compound	symmetry	case	theory	remark	highest Γ-point phonon frequency [1/cm]
scandium indium nitride Sc4InN5	Immm	-	DFT (PBEsol)	without LO-TO splitting	620
Cs2HfF6	P-3m1	-	r2SCAN+D3(BJ)-ATM	without LO-TO splitting	585
Pd2PtSn	P4/mmm	-4.5% biaxial strain in the (001) plane, other dimensions held	HISS	without LO-TO splitting	261
Ca-Y-Zn-Ga compound CaYZn2Ga4	Amm2	-	PET-OMat-S (machine-learned potential)	without LO-TO splitting	215
zinc germanide Zn2Ge	Fm-3m	-	PET-MAD-S 1.6 (machine-learned potential)	without LO-TO splitting	146
PbSi5C6	P31m	-	PET-MAD-S 1.6 (machine-learned potential)	without LO-TO splitting	900
Ir-Ag compound IrAg7	Fm-3m	(001)-plane biaxial strain: -1.5%	DFT (PBEsol)	without LO-TO splitting	200
Co-Cu compound Co4Cu5	I4/mmm	-	EAM (force field)	without LO-TO splitting	256
ZrSi4C5	I-4	constrained to the TiSi4C5 lattice	r2SCAN meta-GGA	without LO-TO splitting	859
lead cadmium tin sulfide Pb2CdSnS4	R-3m	constrained to the Pb2CdSnSe4 lattice	PET-OMat-S (machine-learned potential)	without LO-TO splitting	207
lithium thorium bromide Li2ThBr6	P-31m	-	BEEF-vdW	without LO-TO splitting	184
Mg-Ta-Ru compound MgTaRu2	P4/mmm	-	r2SCAN meta-GGA	without LO-TO splitting	328
Cs2GeCl5Br	I4mm	uniaxial strain ∥ [110]: -0.8%	HSE06 hybrid DFT	without LO-TO splitting	306
strontium palladium oxide SrPdO3	P6_322	-	SG4	without LO-TO splitting	608
In4GaAs4Sb	I-4m2	-	PET-OMAD-S (machine-learned potential)	without LO-TO splitting	232
Hf2N2Se	P6_3/mmc	(0001)-plane biaxial strain: +0.75%	DFT (PBEsol)	without LO-TO splitting	630
Li-V-Os-Sn compound LiVOsSn	F-43m	-	PET-MAD-S 1.6 (machine-learned potential)	without LO-TO splitting	400
Ta4CuAl3	P3m1	-	SevenNet-l3i5 (machine-learned potential)	without LO-TO splitting	371
Rb4ClBr3	Pm-3m	uniaxial strain ∥ [110]: +1.2%	DFT (PBEsol)	without LO-TO splitting	97
titanium orthosilicate	I4_1/a	constrained to the ZrSiO4 lattice	r2SCAN meta-GGA	without LO-TO splitting	783
In3Al2P2Sb3	R3m	on the lattice of Ga3Al2P2Sb3	DFT (PBEsol)	without LO-TO splitting	439
Y6Co4NiPd	I4/mmm	+1.2% uniaxial strain along [100]	r2SCAN meta-GGA	without LO-TO splitting	192
titanium iron hydride Ti2FeH2	I4/mmm	-	DFT (PBEsol)	without LO-TO splitting	1305
strontium nitride bromide	R3m	-	r2SCAN meta-GGA	without LO-TO splitting	387
lanthanum palladium silicide La2PdSi3	Pmm2	(001)-plane biaxial strain: +2%	DFT (PBEsol)	without LO-TO splitting	403
calcium lead bromide Ca2PbBr6	C2/m	+2.4% equibiaxial strain in (001), other strain components zero	HSE06+D3(BJ)	without LO-TO splitting	225
RbBrF2	P63/mmc	+1% biaxial strain in the (0001) plane	SevenNet-0 (machine-learned potential)	without LO-TO splitting	422
GaGeO3	P-31m	-3.6% uniaxial strain along [11-20], other dimensions held	r2SCAN meta-GGA	without LO-TO splitting	834
barium molybdenum oxide BaMo2O4	I4_1/amd	constrained to the CaMo2O4 lattice	r2SCAN meta-GGA	without LO-TO splitting	702
cesium scandium sulfide CsScS2	R-3m	-	r2SCAN meta-GGA	without LO-TO splitting	322
Al5AsSb4	R3m	uniaxial strain ∥ [1-100]: +1%	DFT (PBEsol)	without LO-TO splitting	352
AlB4N4P	R3m	+1.2% shear deformation between [11-20] and [1-100]	r2SCAN meta-GGA	without LO-TO splitting	1157